r2SCAN+rVV10 predicts that centrosymmetric orthorhombic HfO2 (Pbcn) (film constrained in plane to the (001) net of the polar phase, biaxially strained by +1%, in its own energetically favored orientation) has an effective coordination number of hafnium of 5.9, a d_mean(Hf), bond length of 2.100 Å, an effective coordination number of oxygen of 3.0 and a d_mean(O), bond length of 2.100 Å.
r2SCAN+rVV10 predicts that centrosymmetric orthorhombic Hf0.5Zr0.5O2 (Pbcn) (epitaxially strained to the (111) plane of the polar phase at +3% biaxial strain, in its own lowest-energy orientation, single Hf16Zr16O64 SQS) has an effective coordination number of hafnium of 5.8, a d_mean(Hf), bond length of 2.089 Å, an effective coordination number of zirconium of 5.8, a d_mean(Zr), bond length of 2.103 Å, an effective coordination number of oxygen of 2.9 and a d_mean(O), bond length of 2.097 Å.